First-principles data

PBEsol predicts that the band of the antisymmetric Hf-O stretch of OH bonded to Hf (one mode per cell) at the reacting site before the step Hf-O-H* + Zr(NMe2)4 → Hf-O-Zr(NMe2)3* + HNMe2 (earlier: HfCl4 binds at O-H and loses Cl as HCl, then H2O replaces the grafted group's Cl with OH, releasing HCl (three times)) on α-cristobalite SiO2(101) with 4.9 single silanols per nm² (1.6 nm² cell) (remark: not checked against measurements; less sure, as it couples to atoms that were held; rough, from few k-points) has an infrared intensity per cell, sum of the two in-plane polarizations of 250 km/mol.